Calculated properties

[r²SCAN] rhombohedral magnesium titanium tin oxide Mg2TiSnO6 (R3, No. 146), at 600 K: median mean free path Λ of thermal energy carriers = 29 nm, median velocity of the phonons responsible for heat conduction = 4.3 km/s, median τ of heat-carrying phonons = 5.2 ps
[r²SCAN] monoclinic Ag2Al2TeS3 (C2, No. 5), at 300 K: median mean free path Λ of thermal energy carriers = 8.5 nm, median velocity of the phonons responsible for heat conduction = 1.6 km/s, median τ of heat-carrying phonons = 5.8 ps
[r2SCAN+U] rhombohedral barium manganese scandium oxide Ba4Mn3ScO12 (R-3m, No. 166), at 600 K: median mean free path Λ of thermal energy carriers = 16 nm, median velocity of the phonons responsible for heat conduction = 2.8 km/s, median τ of heat-carrying phonons = 5.7 ps
[r²SCAN] monoclinic Na3GaB4O9 (P2_1/m, No. 11), at 300 K: median mean free path Λ of thermal energy carriers = 27 nm, median velocity of the phonons responsible for heat conduction = 3.2 km/s, median τ of heat-carrying phonons = 7.3 ps